Computed values

Calculations on Hf3Fe6Sn2C in P-3m1 with PBEsol yield a formation energy per atom of 0.11 eV per atom. With r2SCAN, we obtain for NiSb2O4 in P42/mbc (remark: not the ground state; doubtful: it includes the strain energy of another functional's geometry) a formation energy per atom of -1.35 eV per atom. Calculations on SnGeSi in Imma with r2SCAN (remark: doubtful: it includes the strain energy of another functional's geometry) yield a formation energy per atom of 0.12 eV per atom. With PBE, we obtain for LiSr3TaO6 in R-3c a formation energy per atom of -2.82 eV per atom. With MACE-MPA-0 (machine-learned potential), we obtain for spinel mercury thiochromite a formation energy per atom of -0.56 eV per atom. Calculations on Ca2BiTaO6 in I4/m with PBE yield a formation energy per atom of -2.43 eV per atom. With PBEsol, we obtain for MoWCo4 in F-43m a formation energy per atom of -0.02 eV per atom. With r2SCAN, we obtain for K2PbBr6 in P4/mnc a formation energy per atom of -1.34 eV per atom. Calculations on Re4S2SeTe5 in P3m1 with rev-vdW-DF2 yield a formation energy per atom of 0.06 eV per atom. Calculations on In2GaAs2Sb in P3m1 with PBE yield a formation energy per atom of -0.17 eV per atom. Calculations on YFeSi in P4/nmm with PET-OMat-S (machine-learned potential) yield a formation energy per atom of -0.64 eV per atom. Calculations on In3GaSe4 in P3m1 with PBE+D3(BJ) yield a formation energy per atom of -0.48 eV per atom. Calculations on TaNb3As2N2 in Cm with PBE yield a formation energy per atom of -0.60 eV per atom. Calculations on MgZn5O6 in P3m1 with PBE yield a formation energy per atom of -1.62 eV per atom. With PBE, we obtain for LiLaCu4Ge4 in P4mm (remark: doubtful: it includes the strain energy of another functional's geometry) a formation energy per atom of -0.25 eV per atom. With LDA, we obtain for Sc3AlO6 in R3 (remark: doubtful: it includes the strain energy of another functional's geometry) a formation energy per atom of -3.87 eV per atom.